Simulation summary

formula & case & theory & remark & result \\
\hline
neutral S atom interacting with a neutral V atom in vacuum & lowest electronic state found, the interaction energy over the bare nuclei's repulsion & scalar-relativistic r²SCAN & not checked against measurements & Coulomb screening function at an internuclear distance of 0.2 Å 0.270; Coulomb screening function at an internuclear distance of 0.25 Å 0.217; Coulomb screening function at an internuclear distance of 0.3 Å 0.172; Coulomb screening function at an internuclear distance of 0.35 Å 0.137; Coulomb screening function at an internuclear distance of 0.4 Å 0.110; Coulomb screening function at an internuclear distance of 0.45 Å 0.0903 \\
hydroxylated α-Al$_{2}$O$_{3}$(0001) slab carrying 15.3 bridging OH groups per square nanometer of surface & Hf atom (in C3H9HfO3; bonded to 3 O, and to 3 O of the surface) of the adsorbed product of the step O-H* + Hf(OMe)4 → O-Hf(OMe)3* + MeOH, coverage 0.73 per nm² & HSE06 ΔSCF on r²SCAN+rVV10 geometries & not checked against measurements; the product may have lower forms; less sure for a transition metal in a compound & core-level Hf 4f7/2 binding-energy shift (relative to Hf bonded to 4 O in gaseous Hf(OMe)4) -1.62 eV \\
gaseous MoMeCl4⁺ & triplet, rearranged, cation of: tetrachloro(methyl)molybdenum & ωB97X-D3(BJ) & - & net atomic charge of molybdenum in the Hirshfeld scheme 0.69 e; minimum Hirshfeld atomic charge q(Cl) -0.04 e; Hirshfeld charge of the most positive chlorine atom 0.17 e; Hirshfeld spin population ρ$_{spin}$(Mo) 1.54; lowest Hirshfeld atomic spin density among the Cl atoms 0.06; maximum Hirshfeld N$_{α}$ − N$_{β}$ on one Cl atom 0.14 \\
interstitial F in amorphous InGaZnO4 (cooled at 3 K/ps) & at a site where it rests at charge -1 as a fluoride ion, with F bonded to Zn at 1.89 Å, Ga at 2.09 Å, Fermi level at the conduction band minimum, against ½F2 & HSE06 & a learned potential made the glass; not checked against measurements; one site in one model; includes a lasting rearrangement of the glass & energy required to form the defect in charge state -1 -2.70 eV \\
the Σ99 (557)[1-10] symmetric tilt grain boundary in diamond-cubic Ge & - & HSE06 & not checked against measurements; a lower structure may exist; may not be converged; may depend on the cell's size & work of separation per unit area 1.98 J m⁻² \\
reaction WH$_{2}$F(g) + e⁻ → WHF⁺(g) + H(g) + 2e⁻ & - & B2GP-PLYP-D3(BJ)//ωB97X-D3(BJ) & not checked against measurements & thermochemical threshold at 0 K 11.24 eV \\
α-cristobalite SiO2(101) with 4.9 single silanols per nm² & N atom (in C6H20HfN3O3Zr; bonded to 2 C and Zr; one of 3 alike) of the adsorbed product of the step Hf-O-H* + Zr(NMe2)4 → Hf-O-Zr(NMe2)3* + HNMe2 (earlier: HfCl4 binds at O-H and loses Cl as HCl, then H2O replaces the grafted group's Cl with OH, releasing HCl (three times)), coverage 0.61 per nm² & r²SCAN on r²SCAN+rVV10 geometries & the product may have lower forms & ground-state q$_{Bader}$(N) -1.31 e; Q$_{Bader}$ of N (final state, incl. core-hole charge) -1.20 e; adsorbate Bader electron gain in the core-hole state (overstates charge transfer) 0.09; highest minus lowest initial-state N 1s core-level shift (CLS) among like atoms 0.20 eV \\
NiCl on Ni(111) & - & rev-vdW-DF2 & - & d$_{min}$(Ni_ads-Ni_surf) 2.27 Å; nearest surface Ni distance from adsorbate Cl 2.30 Å; Ni–Cl bond length in the adsorbate 2.17 Å \\
gaseous Mo(O)Me & name: methyloxomolybdenum & PBE0-D3(BJ)//ωB97X-D3(BJ) & the doublet is spin-contaminated, so the true gap may differ much & ΔE$_{elec}$ (doublet − quartet) 0.51 eV \\
aluminum at a Σ7 (321)[$\bar{1}$11] symmetrical tilt grain boundary in face-centered cubic rhodium & substituting for Rh, 3.7 solute atoms per nm² & r²SCAN + Landauer transport & this method missed its lab check on pure metals' clean boundaries; the solute changed the boundary's structure; may not be converged & solute contribution to the specific grain boundary resistance -0.008 fΩ m²; resistance-area product 0.495 fΩ m²; electron reflection coefficient R (mean) 53.4 %; specific Landauer conductance (per unit area) 1.077 ×10¹⁵ S/m² \\
neutral P atom interacting with a neutral La atom in vacuum & lowest electronic state found, relative to the separate atoms & scalar-relativistic CCSD(T) & not checked against measurements; less sure, as one determinant describes the pair poorly & pair potential V(r) at r = 1.6 Å 11.79 eV \\
the reaction Mo(NH3)(CO)2* → Mo(NH3)(CO)* + CO* on Mo/N-terminated β-Mo2N(001) & - & r²SCAN+rVV10//rev-vdW-DF2 & the same calculation in rev-vdW-DF2 missed its lab check; the surface itself rearranges; no saddle, as the path falls straight to the products & maximum energy along the proposed reaction path, relative to the adsorbed reactant 0.98 eV \\
neutral Ir atom interacting with a neutral Pb atom in vacuum & lowest electronic state found, spin-unrestricted & scalar-relativistic ωB97M-V & unlike r2SCAN's & N$_{α}$ − N$_{β}$ at R = 0.45 Å 3 \\
sinoite (disilicon dinitride oxide) & $\mathrm{V_{N}}$-$\mathrm{H_{i}}$, charge +1, spin 1/2, about C1 symmetry & DD-PBE0 on HSE06 geometries & this charge is never the stable one & integrated spin density summed over all H sites 0.21 electrons; integrated spin density summed over all N sites 0.20 electrons; integrated spin density summed over all O sites 0.07 electrons; integrated spin density summed over all Si sites 0.52 electrons \\
interstitial H near the interface of HfO2/SiO2 on Si(110) & 2.7 Å into the amorphous SiO2 from interface 3, the second interface of SiO2 with HfO2, bonded to 1 O at charge +1, bonded to 2 Hf at charge -1 & r²SCAN & one site in one model; its depth differs with its charge; the same calculation in HSE06 missed its lab check & defect level (+1/-1) above E$_{V}$ of silicon 0.61 eV \\
reaction RuOBr$_{4}$(g) + e⁻ → RuOBr$_{3}$⁺(g) + Br(g) + 2e⁻ & - & PBE0-D3(BJ)//ωB97X-D3(BJ) & not checked against measurements & thermochemical threshold at 0 K 10.29 eV \\